First-principles data

Task: estimate the r2SCAN result for a (110)-oriented surface of ScHf4Rh5 (P4/mmm) (4.6 Å slab).
Answer: electron work function 3.89 eV

Q: What does HSE06 give for the point defect N_O in double perovskite Ba2NiOsO6 (site fraction 1/24)?
A: The total spin moment ms of the cell is 15 μ_B and the largest local spin magnetic moment μ_spin is 1.781 μ_B.

Q: What does MACE-MPA-0 (machine-learned potential) give for Sc4InGeC2 (P-6m2)?
A: The Voigt–Reuss–Hill shear modulus is 50.30 GPa, the E_VRH is 125.6 GPa, the c11 is 165.3 GPa, the c12 is 60.81 GPa, the c13 is 32.78 GPa and the c33 is 168.2 GPa.

Task: estimate the r2SCAN+SOC result for a neutral N vacancy in Hf4BN3 (Pm-3m) (32-atom cell, from the pure elements) (remark: doubtful: it includes the strain energy of another functional's geometry).
Answer: energy of formation 3.83 eV

Q: What does r2SCAN give for La3CuO6 (P2/m)?
A: The formation energy per atom is -2.97 eV per atom.

Q: What does PBEsol give for Ga2SiSe (I-42d)?
A: The theoretical band gap is 0.92 eV.

Q: What does HSE06 give for AlSb (aluminum antimonide) (P42/mnm)?
A: The formation energy per atom is -0.21 eV per atom.
As measured, AlSb (sphalerite, F-43m) has a formation enthalpy of -12.44 kcal/mol, or -0.2697 eV/atom (298 K, extrapolated from 800 K with constant ΔCp, solid-electrolyte emf).

Task: estimate the HSE06 result for the point defect Te_Sb (site 1 of 3) in In2Al2PSb3 (P1) (site fraction 1/12).
Answer: substitution energy E_sub 0.45 eV

Task: estimate the r2SCAN result for a (110)-oriented surface of CoPt8 (I4/mmm) (11.7 Å slab).
Answer: total magnetic moment per atom 0.42 Bohr magnetons per atom

Q: What does HSE06 give for Ga4Al2P3Sb2As (R3)?
A: The theoretical band gap is 1.12 eV.

Task: estimate the r2SCAN result for the point defect Y_Pd^0 (3-fold site) in Y2Pd6P3 (P31m) (33-atom simulation cell).
Answer: mean radial displacement of the defect's first coordination shell (positive outward) 0.134 Å and largest displacement of a host atom 0.323 Å

Task: estimate the PET-OMat-S (machine-learned potential) result for a (11-20)-oriented surface of RbAuTe (P63/mmc) (4.7 Å slab).
Answer: specific surface energy 0.06 J/m²